Computed values

Ni$_5$Cu$_3$In$_4$ in P3m1 was studied in SevenNet-0 (machine-learned potential), where its enthalpy of formation equals -0.03 eV atom⁻¹.

Within HSE06@PBE, Sr$_2$HfZrO$_6$ in Fm-3m is found to have a calculated minimum direct band gap of 5.394 eV.